According to ωB97X-D3(BJ), gaseous dmamp (name: 1-dimethylamino-2-methyl-2-propoxyl radical) has a lowest spin population on any one CH₃ group from Hirshfeld analysis of 0.01, a maximum Hirshfeld α − β electron population of any one CH₃ group of 0.04, a N Hirshfeld spin population of 0.06, a Hirshfeld spin on the CH₂ unit of 0.12, a Hirshfeld atomic spin population of the C with no bonded H neighbors of 0.06 and an O Hirshfeld spin population of 0.68.